First-principles data

Calculations on a neutral Al vacancy defect (Vac_Al) (next to 1 N) in In3Al2NP4 (Cm) (30-atom cell, from the pure elements) with r2SCAN+D3(BJ) (remark: doubtful: it includes the strain energy of another functional's geometry) yield a defect formation energy of 4.1 eV.

With r2SCAN meta-GGA, we obtain for a neutral Ir vacancy defect (Vac_Ir) in Sc2IrPt (Cmmm) (32-atom cell, from the pure elements) a defect formation energy of 1.7 eV.

Calculations on a neutral Mg vacancy defect (Vac_Mg) (next to 3 S and 1 Se) in ordered Mg0.5Cd0.5S0.75Se0.25 (R3m) (32-atom cell, from the pure elements) with SevenNet-l3i5 (machine-learned potential) yield a defect formation energy of 4.5 eV.

Calculations on a neutral Ta vacancy defect (Vac_Ta) in ordered Ta0.125Nb0.875 (I4/mmm) (32-atom cell, Ta-rich) with r2SCAN meta-GGA yield a defect formation energy of 2.9 eV.

With DFT (PBEsol), we obtain for a neutral W vacancy defect (Vac_W) in Ti2WAl (Fm-3m) (32-atom cell, from the pure elements) a defect formation energy of 1.2 eV.

Calculations on a neutral S vacancy defect (Vac_S) (site 2 of 5) in ordered Hf0.8Ti0.2S2 (P-3m1) (45-atom cell, from the pure elements) with HSE06+D3(BJ) (remark: doubtful: it includes the strain energy of another functional's geometry) yield a defect formation energy of 2.1 eV.

With SevenNet-0 (machine-learned potential), we obtain for a neutral Hf-on-Ta antisite defect (Hf_Ta) (site 2 of 3) in HfTa5C6 (P4/mmm) (48-atom cell, from the pure elements) a defect formation energy of -0.9 eV.

With DFT (PBEsol), we obtain for a neutral Se vacancy defect (Vac_Se) (6-fold site) in Sr3La3ScSe8 (R-3m) (30-atom cell, from the pure elements) a defect formation energy of 4.7 eV.

With HSE06 hybrid DFT, we obtain for a neutral Pt-on-Ni antisite defect (Pt_Ni) (next to 4 Fe, 3 Mn, 4 Ni and 1 Pt) in MnFe2Pt2Ni5 (C2/m) (30-atom cell, from the pure elements) (remark: doubtful: it includes the strain energy of another functional's geometry) a defect formation energy of -0.4 eV.

With r2SCAN meta-GGA, we obtain for the neutral Se self-interstitial (Se_i) in ordered W0.25Mo0.75S0.25Se1.75 (P3m1) (36-atom cell, from the pure elements) (remark: doubtful: it includes the strain energy of another functional's geometry) a defect formation energy of 2.3 eV.

With r2SCAN+SOC, we obtain for a neutral Ba-on-In antisite defect (Ba_In) (site 1 of 3) in BaAg6In6 (C2/m) (26-atom cell, from the pure elements) (remark: doubtful: it includes the strain energy of another functional's geometry) a defect formation energy of 0.7 eV.

With r2SCAN-L, we obtain for a neutral Zn-on-Pd antisite defect (Zn_Pd) in Pd2AuZn3 (P4/mmm) (24-atom cell, from the pure elements) (remark: doubtful: it includes the strain energy of another functional's geometry) a defect formation energy of 1.1 eV.